Calculated properties

Y3Ir (Pnma), r2SCAN structure, axes c < a < b by r2SCAN+SOC + Boltzmann transport with a constant relaxation time (remark: the same calculation in r2SCAN missed its lab check on Hall coefficients for a constant mean free path; a component's sign depends on the scattering that is assumed) => ordinary weak-field Hall coefficient at 295 K (negative if electron-like) (field along a) -5.73 ×10⁻¹⁰ m³/C, ordinary weak-field Hall coefficient at 295 K (negative if electron-like) (field along b) -7.70 ×10⁻¹⁰ m³/C, ordinary weak-field Hall coefficient at 295 K (negative if electron-like) (field along c) 3.98 ×10⁻¹⁰ m³/C, ordinary weak-field Hall coefficient at 295 K (negative if electron-like) (averaged over directions) -3.15 ×10⁻¹⁰ m³/C
BaSn (No. 63), cell edges c, a, b in order of increasing length by r2SCAN + Boltzmann transport with electron-phonon scattering (remark: this method missed its lab check on Hall coefficients for a constant mean free path; so anisotropic that a polycrystal's value can lie far from the mean; the functionals disagree on the Hall coefficient's sign) => ordinary weak-field Hall coefficient at 295 K (negative if electron-like) (field along a) -1.69 ×10⁻¹⁰ m³/C, ordinary weak-field Hall coefficient at 295 K (negative if electron-like) (field along b) 84.0 ×10⁻¹⁰ m³/C, ordinary weak-field Hall coefficient at 295 K (negative if electron-like) (field along c) -14.2 ×10⁻¹⁰ m³/C, ordinary weak-field Hall coefficient at 295 K (negative if electron-like) (averaged over directions) 22.7 ×10⁻¹⁰ m³/C, phonon-limited Hall mobility at 295 K (from the means over directions) 34 cm²/(V s)
Ca₂Cu₂Ga (No. 71), relaxed using the r2SCAN functional, a the shortest axis and c the longest by r2SCAN+SOC + Boltzmann transport with a constant mean free path (remark: the same calculation in r2SCAN missed its lab check; the mean Hall coefficient's sign depends on the scattering that is assumed; so anisotropic that a polycrystal's value can lie far from the mean) => ordinary weak-field Hall coefficient at 295 K (negative if electron-like) (field along a) -2.84 ×10⁻¹⁰ m³/C, ordinary weak-field Hall coefficient at 295 K (negative if electron-like) (field along b) 2.98 ×10⁻¹⁰ m³/C, ordinary weak-field Hall coefficient at 295 K (negative if electron-like) (field along c) 3.44 ×10⁻¹⁰ m³/C, ordinary weak-field Hall coefficient at 295 K (negative if electron-like) (averaged over directions) 1.19 ×10⁻¹⁰ m³/C
Mo₂Ni₆P₃ (No. 59), r2SCAN-optimized geometry with lattice parameters a < c < b by HSE06 + Boltzmann transport with a constant relaxation time (remark: the same calculation in r2SCAN missed its lab check on Hall coefficients for a constant mean free path) => ordinary weak-field Hall coefficient at 295 K (negative if electron-like) (field along a) -3.00 ×10⁻¹⁰ m³/C, ordinary weak-field Hall coefficient at 295 K (negative if electron-like) (field along b) 5.23 ×10⁻¹⁰ m³/C, ordinary weak-field Hall coefficient at 295 K (negative if electron-like) (field along c) 3.25 ×10⁻¹⁰ m³/C, ordinary weak-field Hall coefficient at 295 K (negative if electron-like) (averaged over directions) 1.83 ×10⁻¹⁰ m³/C